When an indium-for-thallium substitution in Hf2TlC MAX phase (1 in 8) is calculated with PET-MAD-S 1.6 (machine-learned potential), the energy of substitution is -0.33 eV.
We ran DFT (PBEsol) on an antimony-for-vanadium substitution in VWMoMn (F-43m) (1 in 8) (remark: doubtful) and found that its energy of substitution is 1.39 eV.
We ran DFT (PBEsol) on a zinc-for-aluminum substitution (next to 3 Cu and 3 Pt) in Pt2NiCuAl6 (P3m1) (1 in 24) and found that its energy of substitution is 0.45 eV.
When a bismuth-for-tellurium substitution (site 2 of 2) in InGa2TeSe2 (P3m1) (1 in 8) is calculated with HSE06+D3(BJ) (remark: doubtful: it includes the strain energy of another functional's geometry), the energy of substitution is 1.69 eV.